At the B2GP-PLYP-D3(BJ)//ωB97X-D3(BJ) level, the gas-phase dissociation AlMe2 → AlMe + CH3 (remark: not checked against measurements) shows a BDE at 0 K of 1.85 eV.